{"compound": "the gas-phase dissociative ionization e⁻ + GaMe(SMe) → Ga(SMe) + CH3⁺ + 2 e⁻", "method": "r²SCAN-D4//ωB97X-D3(BJ)", "remark": "not checked against measurements", "0 K thermochemical threshold energy [eV]": 11.36}
{"compound": "gas-phase dissociative electron attachment e⁻ + BiPh2 → BiPh + Ph⁻", "method": "ωB97M-V//ωB97X-D3(BJ)", "remark": "not checked against measurements", "0 K thermochemical threshold energy [eV]": 1.15}